Simulation summary

Within r²SCAN, N on O's site near the interface of amorphous Al2O3 on amorphous InGa3Zn2O8 (2.5 Å into the amorphous InGa3Zn2O8 from interface 1) (remark: one site in one model; the glass itself may hold the carrier; includes a wider rearrangement of the stack; an unsure charge correction; the same calculation in HSE06 missed its lab check) is found to have a thermodynamic charge-state transition energy (+5/-1) measured from the valence band top of amorphous InGa₃Zn₂O₈ of 1.27 eV.